Within r²SCAN, Mg diffusion in fcc Cu (bulk) (remark: this method missed its lab check) is found to have an Ea (diffusion, incl. any defect formation) of 1.79 eV.

magnesium grain boundary diffusion in fcc rhodium at the Σ9 (221)[1-10] symmetric tilt GB was studied in RPBE (remark: the same calculation in r2SCAN missed its lab check), where its Ea along [1-10], with any defect formation energy included equals 1.83 eV, its Ea along [11-4], with any defect formation energy included equals 2.33 eV, its change in diffusion activation energy from bulk to boundary (direction of lowest activation energy) equals -1.49 eV and its effective boundary activation energy with segregation, Qgb + E_seg, minus the bulk activation energy (lowest-Q direction) equals -1.64 eV.

W diffusion along the Σ3 (111)[1-10] symmetric tilt grain boundary in fcc Ir was studied in r²SCAN (remark: this method missed its lab check), where its Ea along [1-10], with any defect formation energy included equals 4.10 eV, its Ea along [11-2], with any defect formation energy included equals 4.10 eV, its change in diffusion activation energy from bulk to boundary (direction of lowest activation energy) equals -0.77 eV and its effective boundary activation energy with segregation, Qgb + E_seg, minus the bulk activation energy (lowest-Q direction) equals -0.85 eV.

Within r²SCAN, diffusive transport of germanium along the Σ5[001](310) symmetric tilt GB in molybdenum (bcc) (remark: this method missed its lab check) is found to have an Ea along [001], with any defect formation energy included of 2.43 eV, an Ea along [1-30], with any defect formation energy included of 2.43 eV, a change in diffusion activation energy from bulk to boundary (direction of lowest activation energy) of -1.77 eV and an effective boundary activation energy with segregation, Qgb + E_seg, minus the bulk activation energy (lowest-Q direction) of -2.39 eV.

P migration along the hcp Ru (11-22)[1-100] symmetric tilt GB was studied in GGA-PBEsol (remark: the same calculation in r2SCAN missed its lab check), where its Ea along [1-100], with any defect formation energy included equals 3.62 eV, its Ea along [11-2-3], with any defect formation energy included equals 3.05 eV, its change in diffusion activation energy from bulk to boundary (direction of lowest activation energy) equals -0.91 eV and its effective boundary activation energy with segregation, Qgb + E_seg, minus the bulk activation energy (lowest-Q direction) equals -1.53 eV.

Within r²SCAN, N diffusion along the Σ11 (332)[1-10] symmetric tilt grain boundary in bcc Ta (remark: this method missed its lab check) is found to have an Ea along [1-10], with any defect formation energy included of 2.29 eV, an Ea along [11-3], with any defect formation energy included of 2.11 eV, a change in diffusion activation energy from bulk to boundary (direction of lowest activation energy) of 0.57 eV and an effective boundary activation energy with segregation, Qgb + E_seg, minus the bulk activation energy (lowest-Q direction) of 0.08 eV.

interfacial diffusion of B at the Cu(111)/TaN(0001) coincidence interface with Ta-terminated WC-type TaN (4:3 heterointerface supercell, azimuthal angle 30°, misfit strain of -0.6% and -0.6% accommodated in TaN) was studied in GGA-PBEsol (remark: the same calculation in r2SCAN missed its lab check; an idealized interface; may depend on the cell's width), where its Ea along [-101], with any defect formation energy included equals 0.44 eV, its Ea along [1-21], with any defect formation energy included equals 0.44 eV, its change in diffusion activation energy from bulk to boundary (direction of lowest activation energy) equals -0.54 eV and its effective boundary activation energy with segregation, Qgb + E_seg, minus the bulk activation energy (lowest-Q direction) equals -1.95 eV.